{"formula": "tetragonal AlGa₂Sb₃", "sg": "I-4m2", "xc": "RPBE+D3", "calculated VBM–CBM gap [eV]": 0.54}